Simulation summary

monoclinic ordered Zn0.5Hg0.5S0.5Te0.25Se0.25 (Pm, monoclinic), under biaxial strain of -1% in the (001) plane / DFT-PBE / longest distance from S to its first shell of neighbours: 2.614 Å / strain normal to the (001) plane: 0.940 %
beta-Ge2Hg3K2S8, +3% axial strain in the [100] direction / DFT-PBEsol / longest distance from S to its first shell of neighbours: 2.433 Å / mean transverse strain: -1.110 %
orthorhombic ordered NbW0.5Mo0.5S4 (Pmm2, orthorhombic), +1% axial strain in the [100] direction / PBE+D3(BJ) / longest distance from S to its first shell of neighbours: 2.463 Å / mean transverse strain: -0.168 %
orthorhombic Mo3S8V (Imm2, orthorhombic), +0.5% axial strain in the [001] direction / PBE+D3(BJ) / longest distance from S to its first shell of neighbours: 2.402 Å / mean transverse strain: -0.088 %
NbWS4 (Cm), +2.4% biaxial strain in the (100) plane / PBE+D3(BJ) / longest distance from S to its first shell of neighbours: 2.490 Å / strain normal to the (100) plane: -0.773 %
orthorhombic ordered W0.25Mo0.75S2 (Imm2, orthorhombic), under biaxial strain of +2% in the (010) plane / PBE+D3(BJ) / longest distance from S to its first shell of neighbours: 2.422 Å / strain normal to the (010) plane: -0.641 %
monoclinic ordered CdSe0.25S0.25Te0.5 (Pm, monoclinic), under biaxial strain of +1.2% in the (001) plane / DFT (r2SCAN) / longest distance from S to its first shell of neighbours: 2.646 Å / strain normal to the (001) plane: -1.252 %
monoclinic ordered GeS0.4Se0.6 (C2/m, monoclinic), under 1.5 GPa / DFT (r2SCAN) / longest distance from S to its first shell of neighbours: 2.726 Å / change in volume: -2.224 %
orthorhombic ordered GeS0.5Se0.5 (Pmn21, orthorhombic), under biaxial strain of -0.8% in the (010) plane / rev-vdW-DF2 / longest distance from S to its first shell of neighbours: 2.486 Å / strain normal to the (010) plane: 0.293 %
monoclinic ordered ZnS0.25Se0.375Te0.375 (Pm, monoclinic), under biaxial strain of -4.5% in the (001) plane / DFT-PBE / longest distance from S to its first shell of neighbours: 2.397 Å / strain normal to the (001) plane: 2.651 %
orthorhombic ordered WS0.5Se1.5 (Pmn21, orthorhombic) / r2SCAN+D3(BJ) / longest distance from S to its first shell of neighbours: 2.414 Å
orthorhombic AgCs2S4Ta (Fddd, orthorhombic) / DFT-PBEsol / longest distance from S to its first shell of neighbours: 2.514 Å
monoclinic NiPS3 (C2/m, monoclinic), +3.6% axial strain in the [010] direction / PBE+D3(BJ) (remark: not the ground state) / longest distance from S to its first shell of neighbours: 2.060 Å / mean transverse strain: -0.814 %
Ge4SSe2Te (Pm), +1% uniaxial strain along [100] / rev-vdW-DF2 / longest distance from S to its first shell of neighbours: 2.514 Å / mean transverse strain: -0.348 %
monoclinic ordered W0.25Mo0.75S1.25Se0.75 (Cm, monoclinic), under biaxial strain of -1.5% in the (100) plane / PBE+D3(BJ) / longest distance from S to its first shell of neighbours: 2.402 Å / strain normal to the (100) plane: 0.552 %
MnNiP2S6 (C2), +1.2% biaxial strain in the (001) plane / rev-vdW-DF2 / longest distance from S to its first shell of neighbours: 2.056 Å / strain normal to the (001) plane: -0.529 %
monoclinic ordered PdTe0.5Se0.5S (P21, monoclinic), under 4 GPa / rVV10 / longest distance from S to its first shell of neighbours: 2.615 Å / change in volume: -11.90 %
monoclinic ordered MoS0.25Se1.75 (Cm, monoclinic), +1.6% axial strain in the [010] direction / PBE+D3(BJ) / longest distance from S to its first shell of neighbours: 2.418 Å / mean transverse strain: -0.306 %
monoclinic ordered SnS0.5Te0.5 (Pm, monoclinic), under biaxial strain of -1.5% in the (010) plane / DFT-PBEsol / longest distance from S to its first shell of neighbours: 2.748 Å / strain normal to the (010) plane: 0.926 %
orthorhombic ordered W0.75Mo0.25S2 (Imm2, orthorhombic), under biaxial strain of +0.8% in the (010) plane / PBE+D3(BJ) / longest distance from S to its first shell of neighbours: 2.413 Å / strain normal to the (010) plane: -0.253 %
monoclinic Pb6S5Se (C2/m, monoclinic), under biaxial strain of +1.5% in the (010) plane / DFT-PBE / longest distance from S to its first shell of neighbours: 3.083 Å / strain normal to the (010) plane: -1.087 %
monoclinic Mn3SSe2 (C2/m, monoclinic), under biaxial strain of +1.5% in the (010) plane / DFT-PBEsol / longest distance from S to its first shell of neighbours: 2.644 Å / strain normal to the (010) plane: -1.092 %
Ge2Sb2SeSTe3 (Cm), at 4 GPa / DFT (r2SCAN) / longest distance from S to its first shell of neighbours: 2.564 Å / change in volume: -11.24 %
monoclinic HfPtS4 (P2/m, monoclinic), under biaxial strain of +1.5% in the (100) plane / r2SCAN+D3(BJ) / longest distance from S to its first shell of neighbours: 2.549 Å / strain normal to the (100) plane: -1.290 %